crystal & symmetry & functional & plasma energy [eV] & root-mean-square Fermi velocity [×10⁵ m/s] & λ × ρ$_0$ [×10⁻¹⁶ Ω m²] & minimum plasma energy ħω_p [eV] & largest intraband plasma frequency [eV] & best-axis ρλ [×10⁻¹⁶ Ω m²] \\
\hline
Sr$_3$Al$_2$Sn$_3$ & Cmcm, No. 63 & r²SCAN & 1.41 & 3.42 & 90.4 & 1.02 & 1.69 & 64.0 \\
RhPtZnIn & Pmmm, No. 47 & r²SCAN & 5.10 & 7.87 & 16.0 & 4.30 & 6.33 & 10.7 \\